Calculations on Cr3Ga (space group Pm-3n) with GGA-PBEsol yield an average DOS within approximately ±0.4 eV of the Fermi level of 0.656 states/eV per atom.